DFT results

Q: What does ωB97X-D3(BJ) give for the gas-phase oxygen transfer IrCl(CO)3 + N2O → IrOCl(CO)3 + N2 (remark: a species has a lower, rearranged form)?
A: The newly formed Ir–O bond distance in product 1 is 1.78 angstrom, the Mayer bond order of the new Ir-O bond in the first product is 1.53 and the first product's Hirshfeld charge on iridium is 0.27 e.